Computed values

Q: What does PBE0-D3(BJ) give for the gas-phase reaction Mo(NH2)6 → Mo(NH2)5 + NH2?
A: The initial-state Mo-N bond length for the ligand that is lost is 1.981 Å, the total Mayer-Wiberg bond order to the leaving ligand is 0.93, the inverse compliance constant of the breaking bond is 274 N/m, the Bader fragment charge of the leaving ligand before dissociation is -0.43 e and the De (frozen fragment geometries) is 323 kJ/mol.